Computed values

## Os$_8$Hf$_7$Sc (#221)
DFT-r2SCAN results
average volume per atom: 17.0 Å3/atom

## FeNi2Pt (P4/mmm)
DFT-r2SCAN results
average volume per atom: 12.3 Å3/atom

## FeCo$_4$LiO$_8$ (#216)
r2SCAN+U results
average volume per atom: 9.2 Å3/atom

## Bi$_2$CaO$_4$ (#12)
r2SCAN+rVV10 results
average volume per atom: 16.9 Å3/atom